| Crystal | Symmetry | System | Theory | Remark | Result |
|---|---|---|---|---|---|
| MnHf$_{4}$(PO$_{4}$)$_{6}$ | R$\bar{3}$ | at 300 kelvin | r2SCAN+U | - | median mean free path of heat carriers 10 nm; median group speed of heat-conducting phonon modes 2.6 km/s; median phonon scattering time for heat-carrying modes 3.7 ps |
| NaTlS2 | R-3m | - | r2SCAN meta-GGA | - | vibrational contribution to the free energy at 50 K 27 meV atom⁻¹; vibrational contribution to the free energy at 100 K 22 meV atom⁻¹; vibrational contribution to the free energy at 200 K 0.0 meV atom⁻¹; vibrational contribution to the free energy at 298 K -33 meV atom⁻¹; vibrational contribution to the free energy at 600 K -177 meV atom⁻¹; vibrational contribution to the free energy at 1000 K -429 meV atom⁻¹ |
| Cr$_{2}$(SO$_{4}$)$_{3}$ | R$\bar{3}$ | - | r2SCAN+U and HSE06 | - | optical dielectric constant 2.92; phonon contribution to the static permittivity 3.20; refractive index (RI) 1.71; refractive index anisotropy (Δn) 0.001; reflectance in the transparent region below the gap 0.069; electronic contribution to the polarizability 19.7 Å³ per formula unit |
| FeZrCl6 | C2/c | - | r2SCAN+U+rVV10 and HSE06 | has imaginary modes | optical dielectric constant 3.35; refractive index (RI) 1.83; refractive index anisotropy (Δn) 0.160; reflectance in the transparent region below the gap 0.086; electronic contribution to the polarizability 21.0 Å³ per formula unit; highest polar LO phonon frequency 359 cm-1 |